{"formula": "TaN(001)–amorphous SiO2–TaN(001) junction with O added at an areal density of 4.0 nm⁻²", "case": "O atom (bonded to 2 Si at 1.70 Å and 1 Ta at 2.72 Å; 2.6 Å into the amorphous SiO2 from the electrode's outer plane) in a stack", "xc": "LAK ΔSCF on r²SCAN geometries", "remark": "atoms' shifts narrowly missed their lab check; one small model of the interface; the shift's zero is unsure by a few tenths of an eV", "O 1s core-level shift with respect to the mean binding energy in a-SiO2 3–5.5 Å from the metal [eV]": 0.34}
{"formula": "bare NiAl(110) surface", "case": "C atom (in a molecule with no bond to the surface; bonded to 2 H and 2 C; one of 2 alike) of intact adsorbed Ru(EtCp)2, 1.08 nm⁻² coverage", "xc": "PBEsol ΔSCF on r²SCAN+rVV10 geometries", "remark": "its lab check passed, but had no case like this; the hole is probably overscreened in this small cell", "binding energy Eb of the carbon 1s level with respect to the Fermi energy after calibration to one experimental line [eV]": 285.28}
{"formula": "amorphous HfO2 with 6.7 OH per nm²", "case": "(cyclopentadienyl)tris(dimethylamido)hafnium adsorbed on a full inhibitor layer of butylamine (bound by BuNH2 + OH* → C4H10N* + H2O; 4.2 per nm²), less one molecule per cell,, 1.19 nm² cell", "xc": "optB88-vdW//r²SCAN+rVV10", "remark": "not checked against measurements; one patch of a glass that a learned potential made", "E_ads of the molecule (negative = bound) [eV]": -1.08}
{"formula": "reaction Rh(C2H4)2(acac)(g) + 9/2 CH3OH(g) → Rh(s) + Hacac(g) + 9/2 HCHO(g) + 4 CH4(g)", "case": "Hacac: acetylacetone (enol), acac: acetylacetonate", "xc": "r²SCAN+rVV10//rev-vdW-DF2", "remark": "this method missed its lab check, putting depositions too far uphill", "electronic contribution to the reaction energy [eV]": 0.87, "reaction free energy at 200 °C with each gas at 1 bar [eV]": -2.38, "reaction free energy at 300 °C with each gas at 1 bar [eV]": -2.92, "reaction free energy at 400 °C with each gas at 1 bar [eV]": -3.46}
{"formula": "reaction AlH(Cp)* → Al(Cp)* + H* on Al-terminated Al3Ti(110)", "xc": "RPBE//rev-vdW-DF2", "reaction barrier measured from the adsorbed reactant [eV]": 0.28}
{"formula": "Sn3NiHf5", "sg": "No. 193", "case": "structure optimized with r2SCAN", "xc": "DFT (r2SCAN)", "average carrier speed at the Fermi level [×10⁵ m/s]": 3.29}
{"formula": "adsorbed CH2CH on Al/Co-terminated CoAl(110)", "xc": "rev-vdW-DF2", "d(C_ads–Co_surf), shortest [Å]": 1.94, "d(C_ads–Al_surf), shortest [Å]": 2.19, "maximum C-H bond length within the adsorbate [Å]": 1.12, "C–C bond length in the adsorbate [Å]": 1.44}
{"formula": "elementary step SiF2I* → SiF2* + I* at the Ni/Si-terminated (111) surface of NiSi", "xc": "harmonic transition-state theory on r²SCAN+rVV10//rev-vdW-DF2", "remark": "the same calculation in rev-vdW-DF2 missed its lab check on barriers", "log10 of the forward rate constant in s⁻¹ at 200 °C": 11.4, "log10 of the forward rate constant in s⁻¹ at 300 °C": 11.6, "log10 of the forward rate constant in s⁻¹ at 400 °C": 11.7, "log10 of the reverse rate constant in s⁻¹ at 300 °C, per site at unit coverages": 6.4}